- hexagonal ScRbO2 (P6_3/mmc, no. 194): an optimally tuned hybrid (PBE-based) tuned short-range Fock exchange fraction α 25.8 %, spread of the WF selected for tuning 1.37 Å²
- CsZn4P3 (P4/mmm): an optimally tuned hybrid (PBE-based) tuned short-range Fock exchange fraction α 21.5 %, spread of the WF selected for tuning 4.00 Å²
- stannite SnZnAg2S4: an optimally tuned hybrid (PBE-based) tuned short-range Fock exchange fraction α 26.7 %, spread of the WF selected for tuning 2.10 Å²
- monoclinic Ga2Ag2SeS3 (C2, no. 5): an optimally tuned hybrid (PBE-based) tuned short-range Fock exchange fraction α 27.2 %, spread of the WF selected for tuning 2.16 Å²
- triclinic In2SiS3 (P-1, no. 2): an optimally tuned hybrid (PBE-based) tuned short-range Fock exchange fraction α 38.4 %, spread of the WF selected for tuning 3.07 Å²
- Sr3Al2O6 (P1): an optimally tuned hybrid (PBE-based) tuned short-range Fock exchange fraction α 31.5 %, spread of the WF selected for tuning 1.16 Å²
- tetragonal Sn2ZrO6 (P4_2/mnm, no. 136): an optimally tuned hybrid (PBE-based) tuned short-range Fock exchange fraction α 25.4 %, spread of the WF selected for tuning 0.96 Å²
- SrCa2O3 (P-3m1): an optimally tuned hybrid (PBE-based) tuned short-range Fock exchange fraction α 27.3 %, spread of the WF selected for tuning 1.27 Å²
- rhombohedral Tl2GeTeO6 (R3, no. 146): an optimally tuned hybrid (PBE-based) tuned short-range Fock exchange fraction α 48.8 %, spread of the WF selected for tuning 2.16 Å²
- monoclinic CdAg4Si2S7 (Cc, no. 9): an optimally tuned hybrid (PBE-based) tuned short-range Fock exchange fraction α 30.6 %, spread of the WF selected for tuning 2.11 Å²
- monoclinic AlInTe3 (Cc, no. 9): an optimally tuned hybrid (PBE-based) tuned short-range Fock exchange fraction α 33.5 %, spread of the WF selected for tuning 3.07 Å²
- tetragonal WLi4O5 (I4, no. 79): an optimally tuned hybrid (PBE-based) tuned short-range Fock exchange fraction α 26.3 %, spread of the WF selected for tuning 1.02 Å²